Computed values

compound; space group; theory; minimum first-shell distance around Sn [angstrom]; longest Sn bond length in the first coordination shell [angstrom]
Ge3S4Sn; Pm, no. 6; r2SCAN+rVV10; 2.605; 2.651